Computed values

Within r2SCAN, Au3GaIn2 (space group C2/c) is found to have an interband ε2 (3 eV) of 5.7 and an interband ε2 (5 eV) of 3.5.
AlAu4MgZn2 (space group R-3m) was studied in r2SCAN, where its reflectance (450 nm) equals 81 %, its reflectance (550 nm) equals 74 %, its reflectance (633 nm) equals 72 % and its reflectance (650 nm) equals 72 %.
Rh4Zr3 (space group R-3) was studied in r2SCAN, where its states at the Fermi level per eV per atom of its element (Zr 4d) equals 0.66 and its states at the Fermi level per eV per atom of its element (Rh 4d) equals 0.35.
Na3ScCr2S6 (space group C2/m) was studied in r²SCAN + SOC, where its magnetic anisotropy constant equals 0.00 MJ/m³ and its magnetic anisotropy energy equals 0.00 meV per magnetic atom.
B4GdRe (space group Pbam) was studied in r2SCAN, where its computed band gap equals 0.00 eV.
BaPt2 (space group Fd-3m) was studied in r2SCAN, where its interband ε2 (3 eV) equals 8.8 and its interband ε2 (5 eV) equals 8.1.
Within r²SCAN+U, Ag2CuF6Mg (space group P21/c) is found to have a mean Bader charge (Ag) of 0.80 e, a mean Bader charge (Cu) of 1.47 e, a mean Bader charge (Mg) of 1.79 e and a mean Bader charge (F) of -0.81 e.
Within r²SCAN+rVV10, K4Np3S8Sc (space group R-3m) is found to have a sizes of spin moments (with spin-orbit coupling, Np) of 3.49 μB and a net spin moment (with spin-orbit coupling) of 11.62 μB per formula unit.
Au2Zn3Ga (space group Pmc21) was studied in r2SCAN, where its field gradient Vzz (Ga) equals -3.77 ×10²¹ V/m², its field gradient's asymmetry (Ga) equals 0.21, its quadrupole coupling size (Ga) equals 15.6 MHz and its highest NQR line (Ga) equals 7.85 MHz.
In2La5Ru (space group Pbam) was studied in r2SCAN, where its electrons per atom (filled shells, La 5d) equals 2.1, its band centre from the Fermi level (filled shells, La 5d) equals -1.37 eV, its electrons per atom (filled shells, La 4f) equals 0.1, its band centre from the Fermi level (filled shells, La 4f) equals -1.23 eV, its electrons per atom (filled shells, Ru 4d) equals 7.4 and its band centre from the Fermi level (filled shells, Ru 4d) equals -2.06 eV.
Within r2SCAN, NpO6Tl5 (space group C2/m) is found to have an electron density of states mass of 29 m_e, an effective density of conduction states at 300 K of 3.9e+21 per cm³, a distance to the next conduction band of 0.70 eV, a hole mass of 1.3 m_e, a hole density of states mass of 1.3 m_e and an effective density of valence states at 300 K of 3.8e+19 per cm³.
Within r2SCAN, CSnTiV (space group P-3m1) is found to have a unscreened plasma energy of free electrons of 4.04 eV, a least unscreened plasma energy over polarisations of 2.07 eV, a lowest plasmon of 16.84 eV, a sunlight absorbed by an opaque piece of 45 %, a daylight through a 10 nm film of 28 % and a width of hyperbolic range of 0.00 eV.